- delta-Pd₂Al₃ [No. 164], P = 1.5 GPa: optB88-vdW lowest Γ-point phonon frequency excluding acoustic modes (imaginary reported as negative) 132.2 cm⁻¹